DFT results

crystal  symmetry  system  method  remark  result
cubic NiAl intermetallic  Pm$\bar{3}$m  suspended (111)-oriented film, 3.06 nm in thickness,, thickness 37 atomic layers, two Al-terminated surfaces, T = 300 K, I ∥ [1$\bar{2}$1]  RPBE on rescaled r2SCAN geometries  not checked against measurements  ballistic conductance per width G/W at -0.2 eV relative to the Fermi level 28.7 G₀/nm; ballistic conductance per width G/W at -0.1 eV relative to the Fermi level 28.0 G₀/nm; ballistic conductance per width G/W at +0.1 eV relative to the Fermi level 26.1 G₀/nm; ballistic conductance per width G/W at +0.2 eV relative to the Fermi level 28.6 G₀/nm
hexagonal GaN  -  iron–vacancy defect pair (Fe$_{Ga}$–Vac$_{N}$), charge +3, spin 5/2, about C3v symmetry, nucleus: Fe with 4 N at 1.90 to 2.33 Å and 3 Ga at 2.71 Å, part of the defect and with the most spin  DD-PBE0 on HSE06 geometries  transition-metal guests' couplings missed their lab check; the orbital term is left out, and may be large  ⁵⁷Fe isotropic HFC constant -3.42 MHz; anisotropic ⁵⁷Fe hyperfine coupling constant b (A∥ = a + 2b) -0.32 MHz
cubic CaF$_{2}$ (calcium fluoride)  Fm$\bar{3}$m  CaF2-type, under pure shear stress on (001) along [110]  r2SCAN  past the first instability in r2SCAN  true shear stress at a shear strain of 21% 5.96 GPa; true shear stress at a shear strain of 24.5% 6.31 GPa; true shear stress at a shear strain of 26.1% 6.32 GPa; true shear stress at a shear strain of 28% 6.29 GPa; true shear stress at a shear strain of 31.5% 5.92 GPa
interstitial O in amorphous In-Ga-Zn oxide (In:Ga:Zn = 2:3:1)  -  at a site where it rests at charge 0 as a peroxide ion, with O bonded to Ga at 1.93 Å, In at 2.18 Å, In at 2.41 Å, and O bonded to Ga at 2.04 Å, Ga at 2.25 Å, Fermi level at the conduction band minimum, against ½O2  r2SCAN  a learned potential made the glass; not checked against measurements, and a related check on crystals missed; a single hole may be bound too weakly; one site in one model  charged-state formation energy (q = -1) -0.12 eV
perovskite SrHfO$_{3}$ with 2 Sr replaced by Ba in a supercell of 8 formula units  -  single SQS cell clamped at its stress-free shape and volume, P21/m space group, pseudocubic setting with a ≤ b ≤ c, one domain, T = 0 K  r2SCAN+rVV10 with PBEsol's Born charges and ε∞  not checked against measurements  b-axis large-signal dielectric constant κ for a ±1 MV/cm field swing 32.5; b-axis polarisation at 1 MV/cm relative to zero field 2.79 μC/cm²; dielectric energy density at an applied field of 1 MV/cm in the b direction 1.39 J/cm³
single layer of Ga$_{2}$S$_{3}$ adopting an α-In$_{2}$Se$_{3}$-type lattice  -  in a form that is polar, but stacked as AbBaC, on its own relaxed lattice  r2SCAN  not checked against measurements  energy difference ΔE with respect to the polar phase 5.03 meV per 5-atom cell
clean Cu(111)  -  bis(ethylcyclopentadienyl)ruthenium adsorbed on a full inhibitor layer of 1,3-dimethylimidazol-2-ylidene (bound by IMe → C5H7N2* + ½ H2; 3.4 per nm²), less one molecule per cell,, slab cell with a surface area of 1.48 nm²  optB88-vdW//r2SCAN+rVV10  not checked against measurements  non-dissociative adsorption energy (negative if bound) -1.03 eV
Si$_{27}$C$_{18}$O$_{45}$H$_{54}$ model of porous organosilicate glass (SiCOH) with two methyls for every three silicon atoms  -  reaction Si-O + HCl → Si-Cl + H-O of one molecule with one Si-O bond, scission of one 1.64 Å bond chosen for its low-lying transition state, with 3 O and 1 C around the attacked silicon and 2 Si subtending 133° at the leaving oxygen  r2SCAN+rVV10  barely checked against measurements; the glass is a bond-switching model; probably about 0.2 eV too low, to judge by coupled cluster on molecules; a higher saddle may lie on the way  transition state energy E$_{TS}$ (referenced to the free gas and pristine glass) 0.85 eV; E$_{a}$ (from the molecule's lowest state next to the bond) 1.27 eV
β-Ga2O3  C2/m  interstitial N, net spin 2 μB at charge +1 and 1 μB at charge 0, in a metastable form at charge +1  DD-r2SCAN  such values missed their lab check  classical (Franck-Condon) emission energy for radiative electron capture at charge +1 1.08 eV; optical ionization energy (vertical) for electron detrapping from charge 0 4.13 eV
c-BN  -  antimony-on-boron substitution, defect conc. 1E20/cm³, charge 0  r2SCAN + T-matrix and Boltzmann transport  this method missed its lab check  thermal conductivity (lattice part, 200 K) 284 W m-1 K-1; thermal conductivity (lattice part, 400 K) 195 W m-1 K-1; thermal conductivity (lattice part, 600 K) 181 W m-1 K-1
the reaction CH2NH2* → CH2NH* + H* on Mo(110)  -  -  harmonic transition-state theory on r2SCAN+rVV10//rev-vdW-DF2  the same calculation in rev-vdW-DF2 missed its lab check on barriers  decadic logarithm of the forward rate coefficient in s⁻¹ at 200 °C 4.7; decadic logarithm of the forward rate coefficient in s⁻¹ at 300 °C 6.1; decadic logarithm of the forward rate coefficient in s⁻¹ at 400 °C 7.1; base-10 logarithm of the per-site reverse rate constant in s⁻¹ at 300 °C and unit coverages -3.3
[Zr(C$_{3}$H$_{2}$O$_{4}$)(OH)$_{2}$(H$_{2}$O)$_{3}$] dissolved in water  -  distorted pentagonal bipyramidal, singlet, ligand bound by 2 carboxyl O; ligand, in any protonation state: malonate  B3LYP-D4/C-PCM with no outer waters  -  distance from the most positive H to its bonded O atom 0.971 Å; zero-point energy (ZPE) 399.5 kJ/mol; number of atoms coordinated to Zr 7
an SnS-type monolayer of SnSe  -  at +4% biaxial strain, relaxed from a polar start  r2SCAN+rVV10  not checked against measurements  shortest Sn-Se bond distance (Sn coordination number 5) 2.69 Å; maximum Sn–Se bond length for Sn with coordination number 5 3.58 Å
a free-standing (101) film of 5 cation layers cut from non-polar orthorhombic (Pbcn) Hf0.5Zr0.5O2  -  indexed on a 4.9 × 5.7 × 5.2 Å cell, Hf and Zr in alternate planes, bare  HSE06 on r2SCAN+rVV10 geometries  not checked against measurements; it may have no barrier to the lower form; only metastable; the k-mesh can miss a band edge  E$_{vac}$ − E$_{VBM}$ at the surface with the higher E$_{vac}$ 7.38 eV; IE (lower-E$_{vac}$ face) 6.99 eV; electron affinity (E$_{vac}$ − E$_{C}$), higher-E$_{vac}$ face 2.12 eV; electron affinity (E$_{vac}$ − E$_{C}$), lower-E$_{vac}$ surface 1.73 eV; theoretical electronic band gap (counting any surface states) 5.27 eV
α-quartz SiO$_{2}$  -  boron–magnesium defect pair (B$_{Si}$–Mg$_{Si}$), charge 0, spin 1/2, about C1 symmetry, nucleus: O with 1 O at 1.33 Å and 1 Mg at 2.12 Å, part of the defect and with the most spin  HSE06  -  a$_{iso}$(¹⁷O) -51.2 MHz; axial component of the ¹⁷O hyperfine tensor, (A∥ − A$_{iso}$)/2 -112 MHz; ¹⁷O NQCC 17.7 MHz; EFG asymmetry parameter η 0.67; local spin population from Voronoi analysis 0.651 electrons; net s-electron spin within the atom's projector augmented-wave sphere 0.011 electrons
gas-phase reaction ZnMe(NEtMe) → ZnMe + NEtMe  -  -  ωB97M(2)//PBE0-D3(BJ)  not checked against measurements  bond dissociation enthalpy at 298 K 305.0 kJ/mol